DFT results

Task: estimate the r2SCAN+rVV10 with HSE06 band edges result for P4/nmm BaHI(001) on Pn-3m SiC2N4(100).
Answer: valence band offset Ev(film) − Ev(substrate) 3.99 eV and conduction band offset Ec(film) − Ec(substrate) 1.92 eV

Q: What does r2SCAN+rVV10 with HSE06 band edges give for Pm-3m KTaO3 (110) grown on I4mm BaSrTi2O6 (100) [perovskite (110)], coincidence cell 2?
A: The valence band offset Ev(film) − Ev(substrate) is -0.238 eV and the conduction band offset Ec(film) − Ec(substrate) is -0.114 eV.

Task: estimate the r2SCAN+rVV10 with HSE06 band edges result for R-3m Ba3Nb2O8 (0001) grown on Fd-3m ZnGa2O4 (111).
Answer: valence band offset Ev(film) − Ev(substrate) -1.27 eV and conduction band offset Ec(film) − Ec(substrate) 0.504 eV

Q: What does r2SCAN+rVV10 with HSE06 band edges give for P4/nmm CaHBr (001) grown on Cmc21 Bi2SiO5 (100)?
A: The valence band offset Ev(film) − Ev(substrate) is 0.308 eV and the conduction band offset Ec(film) − Ec(substrate) is 1.72 eV.

Task: estimate the r2SCAN+rVV10 with HSE06 band edges result for Fm-3m KBr(110) on Pmn21 Ag3PS4(100), fit 3.
Answer: valence band offset Ev(film) − Ev(substrate) -1.84 eV and conduction band offset Ec(film) − Ec(substrate) 1.38 eV

Q: What does r2SCAN+rVV10 with HSE06 band edges give for P63/m LaBr3(10-10) on P63/m PrBr3(10-10) (remark: 4f levels left out)?
A: The valence band offset Ev(film) − Ev(substrate) is -0.0437 eV and the conduction band offset Ec(film) − Ec(substrate) is 0.0500 eV.

Q: What does r2SCAN+rVV10 with HSE06 band edges give for Pm-3m BaZrO3 (100) grown on Fm-3m CaO (100)?
A: The valence band offset Ev(film) − Ev(substrate) is -0.390 eV and the conduction band offset Ec(film) − Ec(substrate) is -1.02 eV.

Q: What does r2SCAN+rVV10 with HSE06 band edges give for F-43m ZnS (111)A grown on P-3m1 ZrSe2 (0001)?
A: The valence band offset Ev(film) − Ev(substrate) is 0.139 eV and the conduction band offset Ec(film) − Ec(substrate) is 2.70 eV.